Computed values

PBEsol run on V4Mo, (0001)-oriented film, film thickness ~9 Å, {111}-oriented with respect to the parent cubic axes, Nb in place of the outermost V finished: DOS within ~0.2 eV of EF = 1.534 states/eV per atom
HSE12 run on hexagonal VRh3 in P63/mmc finished: DOS within ~0.2 eV of EF = 0.424 states/eV per atom
rSCAN run on alpha-aluminum(001) surface, d_slab = 8.0 Å (remark: doubtful: the k-mesh, or the interpolation on it, may be too coarse) finished: DOS within ~0.2 eV of EF = 0.374 states/eV per atom
WC run on hexagonal TiVMo2N4 in P-6m2 finished: DOS within ~0.2 eV of EF = 0.412 states/eV per atom
HSE12 run on trigonal Zr4CN3(11-20) surface in P-3m1, d_slab = 8.0 Å finished: DOS within ~0.2 eV of EF = 0.383 states/eV per atom
r2SCAN run on tetragonal Ba3MgAg2(110) surface in P4/mmm, d_slab = 8.6 Å (remark: doubtful) finished: DOS within ~0.2 eV of EF = 1.078 states/eV per atom
PBEsol run on tetragonal Sr2BiF2(101) surface in I4/mmm, d_slab = 3.9 Å finished: DOS within ~0.2 eV of EF = 0.395 states/eV per atom
MS0 run on tetragonal SrHfPt in P4/nmm finished: DOS within ~0.2 eV of EF = 0.819 states/eV per atom